Computed values

Q: What does MACE-MPA-0 (machine-learned potential) give for Co9MnV2 (P4/mmm, #123)?
A: The formation energy is -0.1 eV per atom.

Task: estimate the DFT-PBEsol result for Sr5CaHfO8 (Immm).
Answer: formation energy -3.1 eV per atom

Q: What does SevenNet-0 (machine-learned potential) give for Ta2ScYO8 (P2, #3)?
A: The formation energy is -3.3 eV per atom.

Task: estimate the DFT-r2SCAN result for SnPbO3 (R-3) (remark: doubtful: it includes the strain energy of another functional's geometry).
Answer: formation energy -1.6 eV per atom

Q: What does r²SCAN+SOC give for AgFrS (Cmcm, #63) (remark: doubtful: it includes the strain energy of another functional's geometry)?
A: The formation energy is -0.8 eV per atom.

Task: estimate the DFT-HSE06 result for Pb2HfZrO6 (R-3).
Answer: formation energy -2.6 eV per atom

Q: What does rev-vdW-DF2 give for Sn4Se3SC4N4F4 (Pm, #6)?
A: The formation energy is -0.6 eV per atom.

Task: estimate the DFT-HSE06 result for Rh3HfGe2 (P63/mmc, #194) (remark: doubtful: it includes the strain energy of another functional's geometry).
Answer: formation energy -1.0 eV per atom

Task: estimate the OFR2 result for KRb4AuO2Te (P4/mmm).
Answer: formation energy -1.1 eV per atom

Q: What does LAK give for WPt3 (P63/mmc) (remark: doubtful: it includes the strain energy of another functional's geometry)?
A: The formation energy is -0.2 eV per atom.

Task: estimate the PET-OMat-S (machine-learned potential) result for MgHfPtPd (F-43m).
Answer: formation energy -0.9 eV per atom

Task: estimate the DFT (LDA) result for Sn6Au3NiPd2 (C2/m, #12) (remark: doubtful: it includes the strain energy of another functional's geometry).
Answer: formation energy -0.4 eV per atom